First-principles data

Compound  Case  Method  Remark  Reaction energy for dissociation at 0 K [eV]
gas-phase dissociation MoO2HCl⁺ (rearranged) → MoO2H⁺ (rearranged) + Cl  -  ωB97M-V//ωB97X-D3(BJ)  not checked against measurements; unsure, as CCSD(T) disagrees  3.48
the gas-phase dissociation InHI⁺ → InH⁺ + I  -  ωB97M-V//ωB97X-D3(BJ)  not checked against measurements  2.52
dissociation of AlCl(AsH3)⁺ into AlCl⁺ and AsH3 in the gas phase  -  ωB97M-V//ωB97X-D3(BJ)  not checked against measurements  1.52
gas-phase dissociation ZrMeCl⁺ → ZrCl⁺ + CH3  -  ωB97M-V//ωB97X-D3(BJ)  not checked against measurements  3.03
gas-phase dissociation Ir(MeCp)(C2H4)2⁻ → Ir(C2H4)2 + MeCp⁻  -  ωB97M-V//ωB97X-D3(BJ)  not checked against measurements; the ion is at best metastable  1.48
dissociation of RuF2(OH)⁺ into RuF2⁺ and OH in the gas phase  -  ωB97M-V//ωB97X-D3(BJ)  not checked against measurements  2.90
the gas-phase dissociation BCl3(thf)⁻ (rearranged) → BCl2(thf)⁻ (rearranged) + Cl  thf: tetrahydrofuran  ωB97M-V//ωB97X-D3(BJ)  not checked against measurements  5.32
BF2 + F⁺ dissociation channel of isolated BF3⁺  -  ωB97M-V//ωB97X-D3(BJ)  not checked against measurements; unsure, as CCSD(T) disagrees; may be wrong, to judge by measurements  9.55
gas-phase dissociation TaEtCl4⁺ → TaEtCl3 + Cl⁺  -  ωB97M-V//ωB97X-D3(BJ)  not checked against measurements  8.04
the gas-phase dissociation InBr3(NCMe)⁺ → InBr2(NCMe) + Br⁺  NCMe: acetonitrile  ωB97M-V//ωB97X-D3(BJ)  not checked against measurements  5.94
the gas-phase dissociation GaCl3(OH2)⁺ → GaCl2(OH2) + Cl⁺  -  ωB97M-V//ωB97X-D3(BJ)  not checked against measurements  6.85
gas-phase dissociation InMe2(NH2)⁺ → InMe(NH2) + CH3⁺  -  ωB97M-V//ωB97X-D3(BJ)  not checked against measurements  4.46
the gas-phase dissociation CH3CCl3⁻ (in loosely held pieces) → CCl3CH2 + H⁻  parent molecule: 1,1,1-trichloroethane  ωB97M-V//ωB97X-D3(BJ)  not checked against measurements  4.46
dissociation of ZrF(OH)3⁺ into ZrF(OH)2⁺ and OH in the gas phase  -  ωB97M-V//ωB97X-D3(BJ)  not checked against measurements  1.43
gas-phase dissociation AlH(nPr)⁺ → Al(nPr)⁺ + H  -  ωB97M-V//ωB97X-D3(BJ)  not checked against measurements  3.11
IrHF3⁻(g) → IrF3⁻(g) + H(g)  -  ωB97M-V//ωB97X-D3(BJ)  not checked against measurements; a ground state's spin is unsure  3.29
gas-phase dissociation CF3OCF=CF2⁺ → CF2OCFCF2⁺ + F  parent molecule: perfluoro(methyl vinyl ether)  ωB97M-V//ωB97X-D3(BJ)  not checked against measurements  4.00
gas-phase dissociation CoMe(CO)2⁺ → Co(CO)2 + CH3⁺  -  ωB97M-V//ωB97X-D3(BJ)  not checked against measurements; the double hybrid and the other functionals disagree; a ground state's spin is unsure  4.18
SrCl + Cl⁺ dissociation channel of isolated SrCl2⁺  -  ωB97M-V//ωB97X-D3(BJ)  not checked against measurements  8.66
O loss from IrOF2⁺ to give IrF2⁺ in the gas phase  -  ωB97M-V//ωB97X-D3(BJ)  not checked against measurements  4.02
gas-phase dissociation Pt(MeCp)Me3⁻ (rearranged) → PtMe3 + MeCp⁻  -  ωB97M-V//ωB97X-D3(BJ)  not checked against measurements  1.89
InCl2⁻ + NiPr2 dissociation channel of gas-phase InCl2(NiPr2)⁻  -  ωB97M-V//ωB97X-D3(BJ)  not checked against measurements  0.88
gas-phase dissociation CFCl2Br⁺ (in loosely held pieces) → CCl2Br + F⁺  -  ωB97M-V//ωB97X-D3(BJ)  not checked against measurements  11.60
gas-phase dissociation Si(NMe2)(OH)⁺ → Si(OH) + NMe2⁺  -  ωB97M-V//ωB97X-D3(BJ)  not checked against measurements; a ground state's spin is unsure; the ion is taken intact, though it has a lower isomer  4.55
gas-phase dissociation SnH(OMe)⁻ → SnH + OCH3⁻  -  ωB97M-V//ωB97X-D3(BJ)  not checked against measurements  2.64
the gas-phase dissociation LaCl2(NHMe)⁻ → LaCl2⁻ + NHMe  -  ωB97M-V//ωB97X-D3(BJ)  not checked against measurements  3.53
the gas-phase dissociation BiS⁻ → Bi⁻ + S  -  ωB97M-V//ωB97X-D3(BJ)  not checked against measurements  3.77
the gas-phase dissociation TaMe3⁺ → TaMe2⁺ + CH3  -  ωB97M-V//ωB97X-D3(BJ)  not checked against measurements  3.55
I⁻ formation from gas-phase SnBrI⁻ by neutral loss of SnBr  -  ωB97M-V//ωB97X-D3(BJ)  not checked against measurements  1.48
gas-phase dissociation Ir(NMe2)2⁺ → Ir(NMe2)⁺ + NMe2  -  ωB97M-V//ωB97X-D3(BJ)  not checked against measurements; a ground state's spin is unsure  3.44
dissociation of CH3CO⁺ into CO⁺ and CH3 in the gas phase  parent molecule: acetyl radical  ωB97M-V//ωB97X-D3(BJ)  not checked against measurements  7.76
S⁻ formation from gas-phase CS2⁻ by neutral loss of CS  -  ωB97M-V//ωB97X-D3(BJ)  not checked against measurements  2.89